DFT results

crystal	space group	functional	volume per atom [Å³/atom]
rhombohedral MnAgSe2	R3m	SevenNet-l3i5 (machine-learned potential)	22.6